At the PBEsol on r2SCAN geometries level, one impact of a neutral 50 eV Ar atom on clean Si(100) (p(2×2), buckled dimers) (incident along the normal, aimed at a point 0.1 Å from the middle of the widest gap between the top atoms, on a line that passes 2.00 Å from Si 1.4 Å below the top and 0.10 Å from Si 2.7 Å below the top, slab at 0 K, at the moment of the greatest force on the projectile) (remark: not checked against measurements; one trajectory, not a mean) shows a potential energy referenced to the undisturbed surface and a distant projectile of 23.04 eV. At the RPBE on r2SCAN geometries level, one impact of a neutral 15 eV He atom on clean W(100) surface (incident along the normal, on a line that passes 1.87 Å from W at the top and 0.60 Å from W 1.5 Å below the top, slab at 0 K, at the moment of the greatest force on the projectile) (remark: not checked against measurements; one trajectory, not a mean) shows a potential energy referenced to the undisturbed surface and a distant projectile of 11.81 eV.